Calculated properties

compound	case	method	remark	result
the reaction HBr* → Br* + H* on Mo(110) precovered with 3.6 Br per nm²	1.12 nm² cell	harmonic transition-state theory on optB88-vdW//rev-vdW-DF2	the same calculation in rev-vdW-DF2 missed its lab check on clean surfaces' barriers; the saddle is mainly another motion than the bond's breaking	log10 of the forward rate coefficient in s⁻¹ at 200 °C 12.7; log10 of the forward rate coefficient in s⁻¹ at 300 °C 12.7; log10 of the forward rate coefficient in s⁻¹ at 400 °C 12.8; log10 of the site-normalized backward rate constant in s⁻¹ at unit coverages, 300 °C -6.7
dissociation RuO(Me-amd)* → RuO* + Me-amd* on the Ru(0001) surface	Me-amd: N,N'-dimethylacetamidinate	harmonic transition-state theory on r2SCAN+rVV10//rev-vdW-DF2	the same calculation in rev-vdW-DF2 missed its lab check on barriers	log10 of the forward rate coefficient in s⁻¹ at 200 °C 7.3; log10 of the forward rate coefficient in s⁻¹ at 300 °C 8.5; log10 of the forward rate coefficient in s⁻¹ at 400 °C 9.4; log10 of the site-normalized backward rate constant in s⁻¹ at unit coverages, 300 °C 8.3
surface reaction BH3* → BH2* + H* over Rh(111) in the presence of 1.3 adsorbed acac groups per nm²	1.57 nm² cell, acac: acetylacetonate	harmonic transition-state theory on r2SCAN+rVV10//rev-vdW-DF2	the same calculation in rev-vdW-DF2 missed its lab check on clean surfaces' barriers; the slab's lower magnetic state isn't used	log10 of the forward rate coefficient in s⁻¹ at 200 °C 12.8; log10 of the forward rate coefficient in s⁻¹ at 300 °C 13.0; log10 of the forward rate coefficient in s⁻¹ at 400 °C 13.1
migration of the cyclo[CCHCHCHCH] ligand from Ir(cyclo[CCHCHCHCH])(cod)* onto the Ir(211) surface, leaving Ir(cod)*	cod: 1,5-cyclooctadiene	harmonic transition-state theory on RPBE//rev-vdW-DF2	no saddle, and the path may rise further	log10 of the forward rate coefficient in s⁻¹ at 200 °C 7.6; log10 of the forward rate coefficient in s⁻¹ at 300 °C 8.5; log10 of the forward rate coefficient in s⁻¹ at 400 °C 9.1; log10 of the site-normalized backward rate constant in s⁻¹ at unit coverages, 300 °C 6.1